Computed values

## Ca2PdSi (#160)
r2SCAN+rVV10 results
mean net atomic charge of Ca from Bader analysis: 1.07 e
mean net atomic charge of Pd from Bader analysis: -1.47 e
mean net atomic charge of Si from Bader analysis: -0.66 e

## YbZnSn (#186)
r2SCAN results
mean net atomic charge of Yb from Bader analysis: 1.30 e
mean net atomic charge of Zn from Bader analysis: -0.31 e
mean net atomic charge of Sn from Bader analysis: -0.99 e

## BaSr3Zr4O12 (#6)
r2SCAN results
mean net atomic charge of Ba from Bader analysis: 1.55 e
mean net atomic charge of Sr from Bader analysis: 1.62 e
mean net atomic charge of Zr from Bader analysis: 2.65 e
mean net atomic charge of O from Bader analysis: -1.42 e

## Na3Ba2SrAs2P (#38)
r2SCAN+rVV10 results
mean net atomic charge of Na from Bader analysis: 0.77 e
mean net atomic charge of Ba from Bader analysis: 1.23 e
mean net atomic charge of Sr from Bader analysis: 1.38 e
mean net atomic charge of As from Bader analysis: -2.02 e
mean net atomic charge of P from Bader analysis: -2.12 e

## Ti4CoNi (#123)
r2SCAN results
mean net atomic charge of Ti from Bader analysis: 0.79 e
mean net atomic charge of Co from Bader analysis: -1.44 e
mean net atomic charge of Ni from Bader analysis: -1.43 e

## MnFeF4 (Pnc2)
r2SCAN+U results
mean net atomic charge of Mn from Bader analysis: 1.66 e
mean net atomic charge of Fe from Bader analysis: 1.61 e
mean net atomic charge of F from Bader analysis: -0.82 e

## LiIrTeO6 (#163)
r2SCAN results
mean net atomic charge of Li from Bader analysis: 0.93 e
mean net atomic charge of Ir from Bader analysis: 2.06 e
mean net atomic charge of Te from Bader analysis: 3.28 e
mean net atomic charge of O from Bader analysis: -1.04 e

## Ti13Bi3 (#38)
r2SCAN results
mean net atomic charge of Ti from Bader analysis: 0.32 e
mean net atomic charge of Bi from Bader analysis: -1.40 e

## La2Pt4GaAl (#164)
r2SCAN results
mean net atomic charge of La from Bader analysis: 1.65 e
mean net atomic charge of Pt from Bader analysis: -1.42 e
mean net atomic charge of Ga from Bader analysis: 0.55 e
mean net atomic charge of Al from Bader analysis: 1.85 e

## PrAuPb (#194)
r2SCAN results
mean net atomic charge of Pr from Bader analysis: 1.58 e
mean net atomic charge of Au from Bader analysis: -1.04 e
mean net atomic charge of Pb from Bader analysis: -0.53 e

## LiBa2Pb6 (#225)
r2SCAN results
mean net atomic charge of Li from Bader analysis: 0.87 e
mean net atomic charge of Ba from Bader analysis: 1.18 e
mean net atomic charge of Pb from Bader analysis: -0.54 e

## Ca3PdN (#51)
r2SCAN results
mean net atomic charge of Ca from Bader analysis: 1.28 e
mean net atomic charge of Pd from Bader analysis: -1.76 e
mean net atomic charge of N from Bader analysis: -2.09 e

## CsRbGeO3 (#12)
r2SCAN results
mean net atomic charge of Cs from Bader analysis: 0.86 e
mean net atomic charge of Rb from Bader analysis: 0.86 e
mean net atomic charge of Ge from Bader analysis: 2.31 e
mean net atomic charge of O from Bader analysis: -1.34 e

## C11H20AuClN2 (C2/c)
r2SCAN+rVV10 results
mean net atomic charge of N from Bader analysis: -1.29 e
mean net atomic charge of H from Bader analysis: 0.04 e
mean net atomic charge of Au from Bader analysis: 0.21 e
mean net atomic charge of C from Bader analysis: 0.20 e
mean net atomic charge of Cl from Bader analysis: -0.58 e

## Mg5PdAu4 (#123)
r2SCAN results
mean net atomic charge of Mg from Bader analysis: 1.61 e
mean net atomic charge of Pd from Bader analysis: -1.62 e
mean net atomic charge of Au from Bader analysis: -1.61 e

## Rb2AgAlSb2 (#72)
r2SCAN+rVV10 results
mean net atomic charge of Rb from Bader analysis: 0.72 e
mean net atomic charge of Ag from Bader analysis: -0.06 e
mean net atomic charge of Al from Bader analysis: 1.65 e
mean net atomic charge of Sb from Bader analysis: -1.52 e